Calculated properties

| crystal | case | functional | remark | result |
|---|---|---|---|---|
| amorphous InGaZnO4 of low density (5.24 g/cm³) | O atom (bonded to 3 In; 3.76 Å from the defect) at an O vacancy (charge +2; the missing O was bonded to 2 In and 1 Zn; nearest metals In at 2.0 Å, In at 2.1 Å, Zn at 2.3 Å, Ga at 3.1 Å and Zn at 3.2 Å) | LAK on r2SCAN geometries | such values missed their lab check; a learned potential made the glass; includes a lasting rearrangement of the glass | ¹⁷O quadrupolar coupling constant C_Q 3.48 MHz |
| (101) surface of α-cristobalite SiO2 at a coverage of 4.9 OCH3 nm⁻² | reaction OMe* + aniline → NHPh* + MeOH, supercell area of 1.63 nm² | r2SCAN+rVV10 | - | H–O separation at the saddle point for the bond that forms 1.22 Å; N–Si separation at the saddle point for the bond that forms 1.90 Å; O–Si separation at the saddle point for the bond that breaks 1.98 Å; H–N separation at the saddle point for the bond that breaks 1.25 Å; lower bound on the imaginary frequency of the transition state 993 cm^-1; ZPE correction to the transition-state energy, relative to the separated reactants -0.04 eV |